Computed values

[PET-OMAD-S+D3(BJ) (machine-learned potential)] (001)-oriented AlBr4Cs surface [No. 62], 10.3 Å thick layer: surface energy = 0.16 J/m^2
[RPBE+D3] (11-20)-oriented SeTe2Zn3 surface [No. 156], 8.5 Å thick layer (remark: doubtful: it includes the strain energy of another functional's geometry): surface energy = 0.34 J/m^2
[r²SCAN+D4] LuAl3 [P63/mmc], (0001) surface, 9.2 Å film (remark: doubtful: it includes the strain energy of another functional's geometry): surface energy = 1.47 J/m^2
[PBE+D3(BJ)] WMoSe4 [Pmmn], sheet, 2 layers: electron affinity (EA) = 3.83 eV
[r2SCAN meta-GGA] AlGeLa [No. 109]: N(E) within ~0.4 eV of E_F = 0.268 states/eV per atom
[r2SCAN meta-GGA] (111)-oriented vacancy-ordered double perovskite Cl6Cs2Te surface [No. 225], 18.7 Å thick layer (remark: doubtful: it includes the strain energy of another functional's geometry): surface energy = 0.08 J/m^2
[GGA-PBEsol] (11-20)-oriented CGeSi2 surface [No. 156], 8.6 Å thick layer: electron affinity (EA) = 4.50 eV
[MEAM (force field)] MnCo [P-6m2], (11-20) surface, 8.5 Å film: surface energy = 1.79 J/m^2